We ran LDA on BaSrO2 (space group P4/mmm) and found that its K0 is 93 GPa.
We ran HSE06 on chalcopyrite CuBSe2 (pressure: 12 GPa) and found that its conduction-band effective mass is 0.37 m₀.
When rhombohedral BiTiSr2Se6 (space group R-3, #148) is calculated with AM05, the near-Fermi-level density of states (DOS, window half-width ≈ 0.2 eV) is 0.652 states/eV per atom.
We ran HSE06 on monoclinic Zn6SSeTe4 (space group Cm, #8) and found that its calculated energy band gap is 2.08 eV.
When Ag2TiWO6 (space group R3) is calculated with HSE06, the formation energy from the elements is -1.87 eV atom⁻¹.
We ran HSE06 on monoclinic CrCu2K2Te4 (space group C2/m, #12) and found that its net magnetic moment μ is 0.32 μ_B/atom.
We ran r²SCAN+D4 on monoclinic C2H6Zn (space group P2_1/c, #14) (pressure: 3 GPa) and found that its atomic volume is 7.8 Å³/atom.
We ran RPA@r²SCAN on MgAu2Ga (space group Fm-3m) and found that its formation energy from the elements is -0.34 eV atom⁻¹.